Calculated properties

HSE06 on r2SCAN geometries predicts that amorphous silicon oxycarbide with 9% C and without H, containing one interstitial La atom (ε_F = E_g/2, referenced to the VBM) (remark: not checked against measurements; the glass is a bond-switching model) has a most stable charge state of 1 e. DD-PBE0 on r2SCAN geometries predicts that interstitially incorporated Cu in amorphous TeO₂ (ε_F = E_g/2, referenced to the VBM) (remark: not checked against measurements; a learned potential made the glass) has a most stable charge state of 1 e. HSE06 on r2SCAN geometries gives an extra Cu atom in amorphous SiO2 of low density (Fermi level at mid-gap) (remark: not checked against measurements; the glass is a bond-switching model) a most stable charge state of 1 e. HSE06 on r2SCAN geometries predicts that the silicon vacancy at the full screw dislocation in Si (Fd3̄m, no. 227) (Burgers vector 1/2⟨110⟩, line along ⟨110⟩, core structure: glide set, reconstructed with a double period, one defect per 15.4 Å of line) (remark: not checked against measurements) has a most stable charge state (at the core, Fermi level at mid-gap) of 0.00 e, a most stable charge state (in the bulk, Fermi level at mid-gap) of 0.00 e, a transition level above the bulk valence band (+2/+1, in the bulk) of 0.08 eV, a transition level above the bulk valence band (+1/0, in the bulk) of 0.12 eV, a transition level above the bulk valence band (0/-1, in the bulk) of 0.79 eV and a transition level above the bulk valence band (-1/-2, in the bulk) of 0.94 eV.